[DFT-LDA] rhombohedral Bi (space group R-3m), (0001) surface, 15.5 Å film: work function = 4.37 eV [experiment: Bi (α-As type, R-3m): work function = 4.3 eV]
[DFT (PBEsol)] TiNbSi2 (space group Immm), (100) surface, 7.2 Å film: work function = 4.04 eV
[DFT (PBEsol)] Ir-Pd compound Ir2Pd3 (space group Immm), (001) face, 20.3 Å film: work function = 5.01 eV
[PBE+SOC] ZrSeTe (space group P3m1), sheet, 3 layers (remark: doubtful): work function = 4.86 eV
[DFT (PBEsol)] yttrium scandium nitride (YSc2N3) (space group P-3m1), (10-10) face, 5.6 Å film: work function = 3.76 eV
[DFT (PBE)] scandium sulfide (ScS), slab model of the (110) surface, about 11 Å thick, with La for the outermost Sc: work function = 2.24 eV
[DFT-LDA] Ag-Cu-Al compound AgCuAl (space group Imm2), (100) face, 9.1 Å film: work function = 4.55 eV
[vdW-DF-C09] NiAl, (110) film, about 14 Å thick, with Pt for the outermost Al: work function = 5.08 eV